Calculated properties

Q: What does PBEsol give for the (11-20) surface of CrTiHfN3 (P3m1) (7.7 Å film) (remark: not the ground state)?
A: The specific surface energy is 2.7 J/m².

Task: estimate the PBEsol result for ScZr$_2$Fe (1 0 0) (Pnma, orthorhombic) (film thickness 9.4 Å).
Answer: specific surface energy 1.9 J/m²